Formula, Case, Method, Remark, 0 K formation energy E_f relative to bulk rutile (P42/mnm) and HF(g) [meV per cation], "E_rel of the parent bulk (ref. bulk rutile, P42/mnm) [meV per cation]"
a free-standing (112) film of 6 cation layers cut from anatase (I41/amd) TiO2, with 3 HF taken up on each face per 29 Å² cell, r²SCAN on r²SCAN+rVV10 geometries, not checked against measurements; these methods wrongly put other TiO2 phases below rutile, -372.4, -42.5